{"compound": "La2Ru2SnSi", "space_group": "P4mm, No. 99", "method": "PET-OMat-S (machine-learned potential)", "bulk modulus [GPa]": 62}
{"compound": "HfPd", "space_group": "P4/nmm, No. 129", "system": "+3% (110) biaxial strain", "method": "LDA", "density of states within about 0.2 eV of the Fermi level [states/eV per atom]": 0.947, "mean Fermi velocity [10⁵ m/s]": 2.292}
{"compound": "Mg3MnO4", "space_group": "Pmmm", "system": "+1.6% biaxial strain in the (010) plane", "method": "PET-OMat-S (machine-learned potential)", "volume [Å³/atom]": 10.3}
{"compound": "C22H18N2O2S4", "space_group": "P2_1/c, No. 14", "system": "2 GPa", "method": "HSE06+D3(BJ)", "remark": "doubtful: the cell isn't fully relaxed", "theoretical smallest direct gap [eV]": 2.042}
{"compound": "Tl2CuAuI6", "space_group": "I4/mmm, No. 139", "method": "PET-OMAD-S (machine-learned potential)", "lowest optical phonon at the zone centre (negative if imaginary) [cm⁻¹]": -36.41}
{"compound": "Ni6InO8", "space_group": "Fm-3m, No. 225", "method": "MACE-MPA-0 (machine-learned potential)", "longitudinal speed of sound in a polycrystal [km/s]": 4.871, "transverse speed of sound in a polycrystal [km/s]": 2.196, "elastic Debye temperature [K]": 311.6}
{"compound": "Co2Ni3Pt3Al4", "space_group": "Pm, No. 6", "method": "r²SCAN", "volume [Å³/atom]": 12.9}
{"compound": "Ba2CoZnN", "space_group": "P4/mmm, No. 123", "method": "r²SCAN", "volume [Å³/atom]": 23.6}
{"compound": "Si3Ge7", "space_group": "I-4m2", "method": "GFN1-xTB (tight binding)", "volume [Å³/atom]": 23.5}
{"compound": "NpBr4", "space_group": "I4_1/amd, No. 141", "method": "SevenNet-0 (machine-learned potential)", "volume [Å³/atom]": 32.6}
{"compound": "HfZrAg", "space_group": "P4/nmm, No. 129", "method": "r²SCAN", "formation energy [eV/atom]": -0.11}
{"compound": "MgSc2Rh", "space_group": "P4/mmm, No. 123", "method": "LDA", "lowest optical phonon at the zone centre (negative if imaginary) [cm⁻¹]": 131.8}